{"formula": "Ta3TiSi8", "sg": "C222", "case": "+2.4% uniaxial strain along [010]", "xc": "r2SCAN meta-GGA", "lattice parameter along the a axis [angstrom]": 8.299, "unit cell dimension b [angstrom]": 8.824, "c [angstrom]": 4.749, "ρ_calc [g/cm^3]": 7.787, "mean NN distance [angstrom]": 2.565, "shortest Si–neighbor distance in the first coordination shell [angstrom]": 2.488}
{"formula": "CdZnSn2O6", "sg": "No. 146", "xc": "DFT (PBE)", "lattice parameter along the a axis [angstrom]": 5.478, "c [angstrom]": 14.70, "ρ_calc [g/cm^3]": 6.665, "mean NN distance [angstrom]": 2.088, "shortest Zn–neighbor distance in the first coordination shell [angstrom]": 2.075, "longest Zn bond length in the first coordination shell [angstrom]": 2.075}
{"formula": "Ti2Ni21B6", "sg": "No. 225", "xc": "DFT (PBE)", "lattice parameter along the a axis [angstrom]": 10.47}
{"formula": "Zr4CN3", "sg": "Pm-3m", "case": "at 7.5 GPa", "xc": "DFT (PBEsol)", "lattice parameter along the a axis [angstrom]": 4.540, "ρ_calc [g/cm^3]": 7.431, "mean NN distance [angstrom]": 2.270, "average Zr-site bond length (6 nearest neighbors) [angstrom]": 2.270}
{"formula": "ordered W0.5Mo0.5O3", "case": "nanosheet", "xc": "DFT (PBE)", "lattice parameter along the a axis [angstrom]": 3.749, "unit cell dimension b [angstrom]": 3.785, "mean NN distance [angstrom]": 1.811, "thickness t measured between outermost atomic centres [angstrom]": 6.481, "shortest Mo–neighbor distance in the first coordination shell [angstrom]": 1.676, "longest Mo bond length in the first coordination shell [angstrom]": 1.676}
{"formula": "As2O5", "sg": "No. 43", "xc": "DFT (PBEsol)", "lattice parameter along the a axis [angstrom]": 8.616, "unit cell dimension b [angstrom]": 17.75, "c [angstrom]": 5.667, "ρ_calc [g/cm^3]": 3.524, "mean NN distance [angstrom]": 1.683, "shortest As–neighbor distance in the first coordination shell [angstrom]": 1.624, "observed": "As2O5 (phase not stated): density = 4.32 g/cm³ (described as amorphous powder)"}
{"formula": "Hf2Cd", "sg": "I4/mmm", "xc": "DFT (PBE)", "lattice parameter along the a axis [angstrom]": 3.078, "c [angstrom]": 13.91, "ρ_calc [g/cm^3]": 11.83, "mean NN distance [angstrom]": 3.063, "observed": "a = 3.27, c = 11.88 Å (MoSi2 type)"}
{"formula": "EuGaAl3", "sg": "No. 119", "case": "ε_biax = +1% in the (001) plane", "xc": "DFT (PBEsol)", "lattice parameter along the a axis [angstrom]": 4.356, "c [angstrom]": 10.83, "ρ_calc [g/cm^3]": 4.891, "mean NN distance [angstrom]": 2.717, "shortest Al–neighbor distance in the first coordination shell [angstrom]": 2.512, "longest Al bond length in the first coordination shell [angstrom]": 2.617}